First-principles data

amorphous GaZnO_x (Ga/Zn = 1/5), O atom (bonded to 3 Zn; 3.19 Å from the defect) at interstitial H (charge -1; as H on metal; nearest metals Zn at 1.6 Å, Zn at 1.8 Å, Zn at 3.1 Å, Zn at 3.2 Å and Ga at 3.3 Å)
functional: r2SCAN meta-GGA
remark: such values missed their lab check; a learned potential made the glass; usually not the lowest form at this charge
nuclear quadrupole coupling constant C_Q of ¹⁷O: 4.92 MHz
η$_{Q}$: 0.40

*CH$_{3}$CH$_{2}$OH → *CH$_{2}$CH$_{2}$OH + *H on Mo(110) predosed with iodine to 5.3 atoms nm⁻², slab area 1.12 × 10⁻¹⁴ cm² per cell
functional: RPBE//rev-vdW-DF2
remark: not checked against measurements; the layer rearranges into a higher form than its reference, and a lower one may exist
ΔE$_{rxn}$ (species adsorbed separately): 0.69 eV